Computed values

PBEsol gives LuTeF (R-3m) an elastic stiffness constant C33 of 159.1 GPa, an elastic stiffness constant C44 of 17.01 GPa, a Poisson's ratio (Voigt–Reuss–Hill average) of 0.315, an isotropic aggregate V_P of 3.595 km/s, a polycrystalline shear wave velocity of 1.867 km/s and a Debye temperature from elastic constants of 220.2 K.
GFN1-xTB (tight binding) gives WSSe (P-3m1) an elastic stiffness constant C33 of 65.89 GPa, an elastic stiffness constant C44 of 13.04 GPa and a Poisson's ratio (Voigt–Reuss–Hill average) of 0.238.